First-principles data

Na4IBr3 (space group Pm-3m) was studied in DFT (PBEsol), where its birefringence (ne − no) equals 0.000. Within DFT (PBEsol), B1 calcium sulphide is found to have a computed min. direct gap of 3.003 eV. As measured, it has a smallest direct gap of 5.34 eV (NaCl type, single crystal, 2 K, direct gap at X point). Within DFT (r2SCAN), NaNS3 (space group R-3c) is found to have a D(E) averaged from about 0.2 eV below to about 0.2 eV above EF of 0.095 states/eV per atom. Within MACE-MPA-0 (machine-learned potential), NiCuAl (space group I4mm) is found to have a heat of formation of -0.36 eV/atom.